{"compound": "Sn4N4At3Br", "space_group": "Fmm2, no. 42", "method": "r²SCAN+D3(BJ)", "remark": "without LO-TO splitting", "highest zone-center phonon [cm-1]": 739}
{"compound": "Li3SbS4", "space_group": "P-43m, no. 215", "system": "+0.5% biaxial strain in the (001) plane", "method": "SCAN+rVV10", "volume [Å³/atom]": 21.3}